DFT results

FePSe [P21/c]; r²SCAN+SOC (remark: The undoped crystal's own electrons and holes change the coefficient by 10 μV/K or more up to 10¹⁸ per cm³ at 300 K, up to 10²⁰ at 600 K and up to 10²⁰ at 900 K, and the second set's often at heavier doping and lower temperature too. Those values, of which some even have their sign reversed, hang on the gap, and on giving electrons and holes the same relaxation time. r2SCAN usually makes a gap too narrow. HSE06 gives these bands a gap of 0.94 eV); undoped conductivity-to-relaxation-time ratio in the third most conductive principal direction at room temperature: 0.0053 ×10¹⁸ per Ω m s; undoped conductivity-to-relaxation-time ratio in the third most conductive principal direction at 600 K: 0.25 ×10¹⁸ per Ω m s; undoped conductivity-to-relaxation-time ratio in the third most conductive principal direction at 900 K: 1.2 ×10¹⁸ per Ω m s
Pb2MgTeO6 [Fm-3m]; r2SCAN meta-GGA (remark: has imaginary modes); high-frequency dielectric constant: 5.11; refractive index n: 2.26; optical anisotropy Δn: 0.000; reflectance R (hν < E_g): 0.150; clamped-ion polarisability: 17.6 Å³ per formula unit; ω_LO,max: 733 1/cm
Na5ReO6 [C2/m]; r2SCAN meta-GGA; ω_LO,max: 730 1/cm
Ba4Sn3O10 [Cmce]; r2SCAN meta-GGA; Fröhlich α (electrons): 2.67; stabilisation energy of the electron polaron: 117 meV; electron polaron mass: 0.68 m_e; average ħω_LO: 42 meV